Computed values

HSE06 run on N₃ScY₂ in P3̄m1, La_Y, 1/18 substitution finished: a-axis lattice constant = 3.376 Å, c-axis lattice parameter = 8.265 Å, mean dopant-site bond length (CN = 6) = 2.495 Å, relative change in mean atomic volume = 1.085 %
r²SCAN run on F₇K₃Zn₂ in I4/mmm, Ca_K (12-fold site), 1/6 substitution finished: a-axis lattice constant = 4.069 Å, c-axis lattice parameter = 21.52 Å, relative change in mean atomic volume = 2.748 %
evGW@r2SCAN run on PtSSe₇Sn₃ in P1, Te_Se (site 7 of 7), 1/14 substitution (remark: doubtful) finished: theoretical largest Eg near the Fermi energy = 0.683 eV, theoretical HOMO-LUMO gap = 0.683 eV
WC run on Ni3Sn-type AlLa₃ (0001), 10.7 Å thick finished: density of states within about 0.2 eV of the Fermi energy = 1.142 states/eV per atom
HSE06 run on Hg₃SSe₂ (100) in Cmc2₁, 12.8 Å thick finished: theoretical band gap = 1.17 eV
LDA run on As₂O₃ in C2, nanosheet, thickness of 2 layers finished: direction-averaged hole mass mh (harmonic mean) = 1.054 m_e
r2SCAN+D3(BJ) run on Ge₂Lu₂O₇ (110) in C2/m, 10.7 Å thick finished: IP = 7.08 eV
WC run on Rh2Pt in I4/mmm, (100) surface, 4.1 Å film finished: vacuum work function = 4.53 eV
HSE06 run on Co₄Rh (110) in I4/mmm, 3.6 Å thick (remark: doubtful: it includes the strain energy of another functional's geometry) finished: γ_surf = 1.90 J/m²
PBEsol run on ThCrS3 in Pnma, (100) surface, 14.2 Å film (remark: not the ground state) finished: density of states within about 0.2 eV of the Fermi energy = 0.394 states/eV per atom, spin polarization near the Fermi level = -24.55 %, maximum site-projected spin moment = 2.959 Bohr magnetons
PBEsol run on As₂Nb₃P in Imm2, neutral V_Nb (site 2 of 4), 36-atom supercell, referenced to the pure elements finished: formation enthalpy = 4.51 eV
HSEsol run on In3GaAl2P6 in Pm, neutral Al vacancy (site 2 of 2), 24-atom cell (remark: doubtful: the moment doesn't fit the electron count, so bands are partly filled on this k-mesh) finished: theoretical largest Eg near the Fermi energy = 1.124 eV, theoretical HOMO-LUMO gap = 0.000 eV, net spin magnetisation per cell = 1.246 Bohr magnetons, maximum site-projected spin moment = 0.322 Bohr magnetons
r²SCAN run on WAlO4 in P21/c finished: density of states within about 0.4 eV of the Fermi energy = 0.452 states/eV per atom
r²SCAN run on Rh3Bi2Se2 in C2/m finished: density of states within about 0.4 eV of the Fermi energy = 0.469 states/eV per atom
PBEsol run on TiAl in R-3m, (10-11) surface, 10.0 Å film finished: vacuum work function = 4.22 eV
SevenNet-0 (machine-learned potential) run on CHf₂N₂V in P3m1, Ta_Hf (next to 6 N), 1/8 substitution finished: energy of substitution = 1.25 eV
HSE06 run on A15 Nb₃Rh finished: density of states within about 0.4 eV of the Fermi energy = 0.495 states/eV per atom
HSE06 run on CuO₃Ti in P1̄ finished: theoretical largest Eg near the Fermi energy = 3.454 eV, theoretical HOMO-LUMO gap = 3.454 eV, maximum site-projected spin moment = 0.757 Bohr magnetons
r2SCAN+rVV10 run on minium (O₄Pb₃), Rh_Pb (6-fold site), 1/12 substitution finished: net spin magnetisation per cell = 1 Bohr magnetons, maximum site-projected spin moment = 0.526 Bohr magnetons
PBEsol run on CoNi₂Si₃V₃ in P3m1, neutral Vac_Ni (next to 1 Si and 7 V), 36-atom supercell, referenced to the pure elements finished: formation enthalpy = 0.79 eV
HISS+SOC run on Ag₂Se₃Si (010) in P2₁/c, 6.9 Å thick finished: theoretical direct band gap = 2.642 eV
HISS run on MnS₂Zr₆ in P31m, neutral V_S, 27-atom simulation cell (remark: doubtful) finished: net spin magnetisation per cell = 7.279 Bohr magnetons
r²SCAN run on DyCuOSe in P4/nmm (remark: not the ground state) finished: cell volume per atom = 16.6 Å3/atom
r²SCAN run on S₃Sn₂Te in P1, As_Te (site 1 of 2), 1/4 substitution (remark: doubtful: it includes the strain energy of another functional's geometry) finished: energy of substitution = 0.65 eV
r²SCAN run on As₄Ca₂NiPd₃ in P4̄m2 finished: density of states within about 0.4 eV of the Fermi energy = 0.487 states/eV per atom
HISS run on CdMg₂O₅Zn₂ in I4̄m2 finished: theoretical largest Eg near the Fermi energy = 3.557 eV, theoretical HOMO-LUMO gap = 3.557 eV
rev-vdW-DF2 run on Mg₃Pd, slab model of the (112̄0) surface, approximately 12 Å thick, with Au on the outermost Mg sites (remark: doubtful) finished: density of states within about 0.2 eV of the Fermi energy = 0.368 states/eV per atom
r2SCAN+D3(BJ) run on LiNa₃O₅W (001) in P1̄, 14.1 Å thick finished: IP = 4.99 eV
r²SCAN run on Ca₃Ga₂InZn₉ in Fmm2 finished: density = 5.494 g/cm³, average nearest-neighbor distance ⟨dNN⟩ = 2.640 Å, a-axis lattice constant = 6.109 Å, unit-cell parameter b = 17.93 Å, c-axis lattice parameter = 10.63 Å, average bond length from Ga to its 5 closest atoms = 2.524 Å
r2SCAN+D3(BJ) run on HfSe₃ in P2₁/m, Cd_Se (site 2 of 3), 1/24 substitution finished: a-axis lattice constant = 5.278 Å, unit-cell parameter b = 3.729 Å, c-axis lattice parameter = 9.548 Å, average distance from the impurity site to its closest neighbour = 2.560 Å, relative change in mean atomic volume = -0.689 %
HSE06 run on CeFTe in P4/nmm finished: maximum site-projected spin moment = 0.985 Bohr magnetons
BEEF-vdW run on IrPd₂Te₆ in P3̄1m, neutral V_Pd, 27-atom simulation cell finished: density of states within about 0.4 eV of the Fermi energy = 0.428 states/eV per atom